crystal; symmetry; system; theory; remark; result
LaIn2Sn intermetallic; #123; -; GGA-PBE; -; heat of formation -0.54 eV/atom
Al2PAs; #8; -; PBEsol+D3(BJ); doubtful; electron effective mass m* 0.32 m0
Nb2C; Pnma; +1.6% uniaxial strain along [010], other dimensions held; GGA-PBEsol; -; "average nearest-neighbor distance 2.178 Å; min. Nb–1NN distance 2.178 Å; distance from Nb to its farthest first-shell neighbor 2.217 Å"
chromium nitride Cr4N3; #139; -; PET-OMat-S (machine-learned potential); -; atomic volume 9.2 Å^3/atom
titanium tantalum niobium nitride Ti3Ta2Nb2N7; #160; at 3 GPa; rSCAN; -; electronic DOS in a window of about ±0.4 eV centered on the Fermi energy 0.406 states/eV per atom
Cd2SnGeAs4; #5; -; DFT-LDA; -; calculated VBM–CBM gap 0.00 eV
magnesium zinc oxide Mg4Zn3O7; #8; -; GGA-PBEsol; -; electron effective mass m* 0.28 m0
In2TeSe; P4/mmm; -; DFT-LDA; -; "arithmetic mean of the Voigt and Reuss shear moduli 9.31 GPa; Hill-averaged Young's modulus 26.34 GPa; elastic stiffness c11 82.43 GPa; elastic stiffness c12 56.74 GPa; elastic stiffness c13 27.77 GPa; elastic stiffness c33 78.19 GPa"
CuInO2; R3m; at 1.5 GPa; DFT-LDA; -; "electronic DOS in a window of about ±0.2 eV centered on the Fermi energy 0.395 states/eV per atom; mean carrier speed at the Fermi energy 1.900 10⁵ m/s"
Zn4S3Te; #8; at 4 GPa; MACE-MPA-0 (machine-learned potential); -; atomic volume 21.2 Å^3/atom
black As; -; uniaxial strain ε = -1.5% along [001]; DFT-LDA; -; "electronic DOS in a window of about ±0.2 eV centered on the Fermi energy 0.113 states/eV per atom; energy difference ΔE with respect to the unstrained lattice 0.666 meV/atom; uniaxial stress σ (positive in tension) -0.634 GPa"
Hg2SeTe; #156; -; Stillinger-Weber (force field); -; atomic volume 30.8 Å^3/atom